DFT results

With HSE06, we obtain for RbNaZrCl₆ (P3̄1c) a computed E_g of 5.2 eV.

With HSE06, we obtain for RbCeMgBr6 (P-31c) a computed E_g of 4.8 eV.

With HSE06, we obtain for GdPS₄ (I4₁/acd) a computed E_g of 3.3 eV.

With HSE06, we obtain for Rb₂PtI₂Br₄ (I4/mmm) a computed E_g of 1.4 eV.

With HSE06, we obtain for La₂Th₂O₇ (P4̄m2) a computed E_g of 4.2 eV.

With HSE06, we obtain for Pt(IO3)4 (P-1) a computed E_g of 3.4 eV.

Calculations on Sr2LuNbO6 (P21/c) with HSE06 yield a computed E_g of 4.9 eV.

Calculations on Y₆AlSe₄ (Cmcm) with HSE06 yield a computed E_g of 0.0 eV.

With HSE06, we obtain for Rb₂KAl₃F₁₂ (R3̄m) a computed E_g of 9.2 eV.

Calculations on C₈H₁₀Cd₂N₄O₁₀S (P1̄) with HSE06 yield a computed E_g of 5.2 eV.

Calculations on Sr₂MgZn₅ (Cmcm) with r2SCAN yield a computed E_g of 0.0 eV.

With HSE06, we obtain for Y₂S₃ (Ia3̄) a computed E_g of 3.1 eV. In experiments on Y2S3 (monoclinic, P21/m), the band gap is 2.58 eV.

With HSE06, we obtain for Zn₂TiO₄ (C2) a computed E_g of 4.0 eV. Measurements on Zn2TiO4 (cubic inverse spinel, Fd-3m) find an optical gap of 3.56 eV (direct Tauc plot, phase assigned within multiphase powder, diffuse reflectance Tauc plot).

Calculations on BaCu2Si (R3m) with HSE06 yield a computed E_g of 0.0 eV.

Calculations on Sr2MnAlS5 (P1) with HSE06 yield a computed E_g of 1.3 eV.

Calculations on Ag6Se2S (P42/mnm) with HSE06 yield a computed E_g of 0.9 eV.